With rev-vdW-DF2, we obtain for the band of the torsion of OH bonded to Si (one mode per cell) at the reacting site after the step O-Ru(C5H5)* + H2O → O-Ru(OH)* + CpH (earlier: RuCp2 binds at O-H and loses Cp as CpH) on SiO2(101) (α-cristobalite, 4.9 single silanols/nm²) (cell area 1.6 nm²) (remark: not checked against measurements; the product may have lower forms) an IR intensity per cell with the field normal to the surface of 1.9 km/mol.
With PBEsol, we obtain for the band of the rock of CH3 bonded to Ga (mixed with the rock of CH3 bonded to Si; the highest in wavenumber of 3 such; one mode per cell) at the reacting site after the step Ga(CH3)3(g) → Ga(CH3)2* + CH3* (at two bonded surface atoms (bare Si and bare Si)) on otherwise hydrogen-terminated Si(110) surface (cell area 1.3 nm²) (remark: not checked against measurements; the product may have lower forms) an IR intensity per cell with the field normal to the surface of 3.3 km/mol.
With PBEsol, we obtain for the band of the wag of NH2 bonded to two Si (mixed with the twist of NH2 bonded to two Si; one mode per cell) at the reacting site after the step N-H* + MoCl5 → N-MoCl4* + HCl on β-Si3N4(0001) with 6.0 NH2 and 6.0 NH per nm² (1.5 nm² cell) (remark: not checked against measurements; other bonds also changed, which the equation doesn't show; the product may have lower forms) an IR intensity per cell with the field normal to the surface of 15 km/mol.